Simulation summary

[PBEsol] VMoC (P3m1): c33 = 476.4 GPa, c44 = 122.7 GPa, Poisson's ratio (Hill) = 0.252
[PBEsol] TiWCr2N2 (P4mm, #99): c33 = 573.3 GPa, c44 = 141.4 GPa, Poisson's ratio (Hill) = 0.258, longitudinal acoustic velocity (polycrystalline average) = 7.557 km s⁻¹, transverse acoustic velocity v_T in polycrystalline form = 4.314 km s⁻¹, Debye temperature Θ_D from the average sound velocity = 657.3 K
[PBEsol] Sc4IrCoNi2 (R-3m, #166): c33 = 220.5 GPa, c44 = 46.41 GPa, Poisson's ratio (Hill) = 0.333, longitudinal acoustic velocity (polycrystalline average) = 5.256 km s⁻¹, transverse acoustic velocity v_T in polycrystalline form = 2.631 km s⁻¹, Debye temperature Θ_D from the average sound velocity = 353.6 K
[PBEsol] Mg2PtSn (P63/mmc): c33 = 170.7 GPa, c44 = 37.32 GPa, Poisson's ratio (Hill) = 0.322, longitudinal acoustic velocity (polycrystalline average) = 4.256 km s⁻¹, transverse acoustic velocity v_T in polycrystalline form = 2.179 km s⁻¹, Debye temperature Θ_D from the average sound velocity = 270.8 K
[PBEsol] KInO2 (P63/mmc, #194): c33 = 164.8 GPa, c44 = 37.36 GPa, Poisson's ratio (Hill) = 0.279, longitudinal acoustic velocity (polycrystalline average) = 5.482 km s⁻¹, transverse acoustic velocity v_T in polycrystalline form = 3.038 km s⁻¹, Debye temperature Θ_D from the average sound velocity = 414.4 K
[r2SCAN] NiAlNO (P4/nmm): c33 = 152.6 GPa, c44 = 33.18 GPa, Poisson's ratio (Hill) = 0.372, longitudinal acoustic velocity (polycrystalline average) = 7.170 km s⁻¹, transverse acoustic velocity v_T in polycrystalline form = 3.233 km s⁻¹, Debye temperature Θ_D from the average sound velocity = 497.9 K
[PBEsol] RbAlSbH (R3m, #160): c33 = 42.16 GPa, c44 = 13.65 GPa, Poisson's ratio (Hill) = 0.243, longitudinal acoustic velocity (polycrystalline average) = 3.712 km s⁻¹, transverse acoustic velocity v_T in polycrystalline form = 2.162 km s⁻¹, Debye temperature Θ_D from the average sound velocity = 238.5 K
[PBEsol] Ta3Ni4 (I4/mmm, #139): c33 = 373.1 GPa, c44 = 102.2 GPa, Poisson's ratio (Hill) = 0.333, longitudinal acoustic velocity (polycrystalline average) = 5.064 km s⁻¹, transverse acoustic velocity v_T in polycrystalline form = 2.536 km s⁻¹, Debye temperature Θ_D from the average sound velocity = 355.5 K
[r2SCAN] HfFeNiSi2 (I-4m2): c33 = 354.4 GPa, c44 = 118.5 GPa, Poisson's ratio (Hill) = 0.260, longitudinal acoustic velocity (polycrystalline average) = 6.349 km s⁻¹, transverse acoustic velocity v_T in polycrystalline form = 3.619 km s⁻¹, Debye temperature Θ_D from the average sound velocity = 505.9 K
[r2SCAN] KRhTe2 (R3m, #160): c33 = 59.89 GPa, c44 = 19.92 GPa, Poisson's ratio (Hill) = 0.274, longitudinal acoustic velocity (polycrystalline average) = 3.665 km s⁻¹, transverse acoustic velocity v_T in polycrystalline form = 2.046 km s⁻¹, Debye temperature Θ_D from the average sound velocity = 222.6 K
[LDA] In2Al5P3Sb4 (R3m, #160): c33 = 123.3 GPa, c44 = 28.02 GPa, Poisson's ratio (Hill) = 0.281, empirical Vickers hardness estimate = 4.770 GPa
[PBEsol] Nb2CrRuN2 (P4mm, #99): c33 = 534.0 GPa, c44 = 118.0 GPa, Poisson's ratio (Hill) = 0.283, longitudinal acoustic velocity (polycrystalline average) = 7.602 km s⁻¹, transverse acoustic velocity v_T in polycrystalline form = 4.185 km s⁻¹, Debye temperature Θ_D from the average sound velocity = 618.8 K